crystal	space group	case	theory	density of states N(E) averaged over approximately EF ± 0.2 eV [states/eV per atom]
YCoIr4	Cmmm, no. 65	external pressure of 5 GPa	r2SCAN	1.221